DFT results

Q: What does r2SCAN+rVV10 give for the band of the Ge-H stretch of GeH bonded to three Si (one mode per cell) at the reacting site before the step H* + H* → H2(g) (at neighbouring atoms of two dimers in one row (Si-H and Ge-H)) on otherwise clean Si(001)-(2×1) surface (2.4 nm² supercell)?
A: The mean bond length ⟨r⟩ of the stretching bonds is 1.536 Å and the Cartesian interatomic force constant along the bond is 15.4 eV/Å².

Task: estimate the rev-vdW-DF2 result for the band of the O-H stretch of weakly hydrogen-bonded OH bonded to Si (one mode per cell) on amorphous SiO2 with 4.1 OH/nm² (1.5 nm² supercell) (remark: one small patch, and a learned potential made the glass).
Answer: mean bond length ⟨r⟩ of the stretching bonds 0.977 Å